TaB2 (tantalum diboride) [P6/mmm], vanadium-on-Ta substitution | PBEsol on r²SCAN geometries | V magnetic moment 0 μB
AlCTa2 [P63/mmc], vanadium-on-Ta substitution | DFT (r2SCAN) | V magnetic moment 0 μB | relaxation volume -4.1 Å³ | minimum V-C distance 2.07 Å